{"compound": "Ti6C2O3N", "space_group": "C2/m", "method": "r2SCAN", "reflectance (450 nm) [%]": 49, "reflectance (550 nm) [%]": 62, "reflectance (633 nm) [%]": 65, "reflectance (650 nm) [%]": 65}
{"compound": "Sr", "space_group": "R-3m", "method": "r2SCAN", "reflectance (450 nm) [%]": 62, "reflectance (550 nm) [%]": 61, "reflectance (633 nm) [%]": 62, "reflectance (650 nm) [%]": 61}
{"compound": "Ta2NbWB4", "space_group": "Amm2", "method": "r2SCAN", "reflectance (450 nm) [%]": 46, "reflectance (550 nm) [%]": 55, "reflectance (633 nm) [%]": 57, "reflectance (650 nm) [%]": 57}
{"compound": "Hf3AuN", "space_group": "Cmcm", "method": "r2SCAN", "reflectance (450 nm) [%]": 48, "reflectance (550 nm) [%]": 50, "reflectance (633 nm) [%]": 49, "reflectance (650 nm) [%]": 48}
{"compound": "Mg3RhAu", "space_group": "Cmcm", "method": "r2SCAN", "reflectance (450 nm) [%]": 55, "reflectance (550 nm) [%]": 52, "reflectance (633 nm) [%]": 57, "reflectance (650 nm) [%]": 59}
{"compound": "Sc3Ni2In3", "space_group": "P-62m", "method": "r2SCAN", "reflectance (450 nm) [%]": 50, "reflectance (550 nm) [%]": 54, "reflectance (633 nm) [%]": 51, "reflectance (650 nm) [%]": 53}
{"compound": "HfNi2B4", "space_group": "Immm", "method": "r2SCAN", "reflectance (450 nm) [%]": 42, "reflectance (550 nm) [%]": 49, "reflectance (633 nm) [%]": 54, "reflectance (650 nm) [%]": 55}
{"compound": "ordered ScPt2Ga0.5Al0.5", "space_group": "Amm2", "method": "r2SCAN", "reflectance (450 nm) [%]": 46, "reflectance (550 nm) [%]": 50, "reflectance (633 nm) [%]": 50, "reflectance (650 nm) [%]": 51}
{"compound": "LaPt2Al3", "space_group": "P6/mmm", "method": "r2SCAN", "reflectance (450 nm) [%]": 49, "reflectance (550 nm) [%]": 51, "reflectance (633 nm) [%]": 57, "reflectance (650 nm) [%]": 58}
{"compound": "Ba3Ca2Au4Zn2", "space_group": "P-3m1", "method": "r2SCAN", "reflectance (450 nm) [%]": 58, "reflectance (550 nm) [%]": 72, "reflectance (633 nm) [%]": 70, "reflectance (650 nm) [%]": 70}
{"compound": "La2RhIr3Si4", "space_group": "P-4m2", "method": "r2SCAN", "reflectance (450 nm) [%]": 42, "reflectance (550 nm) [%]": 43, "reflectance (633 nm) [%]": 44, "reflectance (650 nm) [%]": 44}
{"compound": "Ca2PdIn", "space_group": "R3m", "method": "r²SCAN+rVV10", "reflectance (450 nm) [%]": 40, "reflectance (550 nm) [%]": 45, "reflectance (633 nm) [%]": 54, "reflectance (650 nm) [%]": 56}
{"compound": "Ca2La3Pt2", "space_group": "C2/m", "method": "r2SCAN", "reflectance (450 nm) [%]": 46, "reflectance (550 nm) [%]": 57, "reflectance (633 nm) [%]": 61, "reflectance (650 nm) [%]": 62}
{"compound": "SrY3Rh8", "space_group": "R3m", "method": "r2SCAN", "reflectance (450 nm) [%]": 57, "reflectance (550 nm) [%]": 59, "reflectance (633 nm) [%]": 72, "reflectance (650 nm) [%]": 73}
{"compound": "SrAuSn", "space_group": "C2/m", "method": "r2SCAN", "reflectance (450 nm) [%]": 51, "reflectance (550 nm) [%]": 54, "reflectance (633 nm) [%]": 51, "reflectance (650 nm) [%]": 51}
{"compound": "MgNiIn", "space_group": "Fddd", "method": "r2SCAN", "reflectance (450 nm) [%]": 53, "reflectance (550 nm) [%]": 52, "reflectance (633 nm) [%]": 56, "reflectance (650 nm) [%]": 56}
{"compound": "CaMg2Au2In2", "space_group": "R-3m", "method": "r2SCAN", "reflectance (450 nm) [%]": 50, "reflectance (550 nm) [%]": 44, "reflectance (633 nm) [%]": 61, "reflectance (650 nm) [%]": 64}
{"compound": "YSc2RhPd2Sn3", "space_group": "Amm2", "method": "r2SCAN", "reflectance (450 nm) [%]": 46, "reflectance (550 nm) [%]": 53, "reflectance (633 nm) [%]": 50, "reflectance (650 nm) [%]": 49}
{"compound": "Mg2PdSn", "space_group": "P63/mmc", "method": "r2SCAN", "reflectance (450 nm) [%]": 56, "reflectance (550 nm) [%]": 58, "reflectance (633 nm) [%]": 60, "reflectance (650 nm) [%]": 60}
{"compound": "ordered ScIn0.5Al0.5", "space_group": "P4/mmm", "method": "r2SCAN", "reflectance (450 nm) [%]": 49, "reflectance (550 nm) [%]": 47, "reflectance (633 nm) [%]": 50, "reflectance (650 nm) [%]": 50}
{"compound": "ScW", "space_group": "P4/nmm", "method": "r2SCAN", "reflectance (450 nm) [%]": 51, "reflectance (550 nm) [%]": 49, "reflectance (633 nm) [%]": 54, "reflectance (650 nm) [%]": 55}
{"compound": "Ca2PdCu3Ge4", "space_group": "P-4m2", "method": "r2SCAN", "reflectance (450 nm) [%]": 34, "reflectance (550 nm) [%]": 65, "reflectance (633 nm) [%]": 73, "reflectance (650 nm) [%]": 74}
{"compound": "Rh6Al5Si", "space_group": "Immm", "method": "r2SCAN", "reflectance (450 nm) [%]": 40, "reflectance (550 nm) [%]": 43, "reflectance (633 nm) [%]": 48, "reflectance (650 nm) [%]": 49}
{"compound": "Am2O2Se", "space_group": "P-3m1", "method": "r2SCAN", "reflectance (450 nm) [%]": 20, "reflectance (550 nm) [%]": 14, "reflectance (633 nm) [%]": 8, "reflectance (650 nm) [%]": 6}
{"compound": "Sr3Sn2Ge2", "space_group": "Immm", "method": "r2SCAN", "reflectance (450 nm) [%]": 46, "reflectance (550 nm) [%]": 36, "reflectance (633 nm) [%]": 32, "reflectance (650 nm) [%]": 31}
{"compound": "PaCr2B6", "space_group": "Immm", "method": "r2SCAN", "reflectance (450 nm) [%]": 45, "reflectance (550 nm) [%]": 56, "reflectance (633 nm) [%]": 58, "reflectance (650 nm) [%]": 58}
{"compound": "CaZn2", "space_group": "P63/mmc", "method": "r2SCAN", "reflectance (450 nm) [%]": 71, "reflectance (550 nm) [%]": 68, "reflectance (633 nm) [%]": 71, "reflectance (650 nm) [%]": 71}
{"compound": "Nb2GaSb3", "space_group": "P-4m2", "method": "r2SCAN", "reflectance (450 nm) [%]": 51, "reflectance (550 nm) [%]": 48, "reflectance (633 nm) [%]": 48, "reflectance (650 nm) [%]": 49}
{"compound": "Ba2Au6InGa", "space_group": "C2/m", "method": "r2SCAN", "reflectance (450 nm) [%]": 56, "reflectance (550 nm) [%]": 61, "reflectance (633 nm) [%]": 64, "reflectance (650 nm) [%]": 63}
{"compound": "Nb6O", "space_group": "C2/m", "method": "r2SCAN", "reflectance (450 nm) [%]": 54, "reflectance (550 nm) [%]": 56, "reflectance (633 nm) [%]": 60, "reflectance (650 nm) [%]": 60}
{"compound": "La3Mg7In2", "space_group": "R-3m", "method": "r2SCAN", "reflectance (450 nm) [%]": 59, "reflectance (550 nm) [%]": 65, "reflectance (633 nm) [%]": 68, "reflectance (650 nm) [%]": 68}
{"compound": "MgPdIn4", "space_group": "I4/mcm", "method": "r2SCAN", "reflectance (450 nm) [%]": 73, "reflectance (550 nm) [%]": 73, "reflectance (633 nm) [%]": 71, "reflectance (650 nm) [%]": 70}